Simulation summary

Pd3S (No. 63) was studied in WC, where its density of states within about 0.4 eV of the Fermi level equals 0.557 states/eV per atom.

Pt2YGe (No. 194) was studied in PET-OMat-S (machine-learned potential), where its elastic constant C44 equals 54.13 GPa, its Poisson's ratio (Hill average) equals 0.352, its longitudinal speed of sound in a polycrystal equals 4.026 km/s, its transverse speed of sound in a polycrystal equals 1.925 km/s and its elastic Debye temperature equals 241.6 K.

Within GGA-PBEsol, a thin (001)-oriented layer of SnLa (ca. 13 Å thick) is found to have a lattice constant a of 4.769 Å, a lattice constant b of 11.84 Å, a mean distance to the nearest neighbour of 3.105 Å and a height between the outermost atoms of 11.18 Å.

The (1 1 0) face of Ga5CuCo4 (No. 123) (6.0 Å thick film) was studied in GGA-PBEsol, where its net magnetic moment equals 0.09 μB per atom.

Within r²SCAN+D3(BJ), Hf3SSe3Te2 (No. 156) is found to have a lattice constant a of 3.793 Å and a lattice constant c of 19.15 Å.

Within optB88-vdW, the S_F defect in LuF3 (lutetium(III) fluoride) (No. 221) (substitution level 1/24) is found to have a net spin moment of the cell of 1 μB and a largest spin moment on one atom of 0.875 μB.

Experiment gives CoCs3Cl5 (I4/mcm) an ordered moment of 3.2 μB (tetragonal, for Co, neutron diffraction). Within N12, CoCs3Cl5 (No. 140) is found to have a largest spin moment on one atom of 2.375 μB.

Within r²SCAN, a thin (100)-oriented layer of Rh3Cr (ca. 8 Å thick) (remark: doubtful) is found to have a work function of 4.79 eV.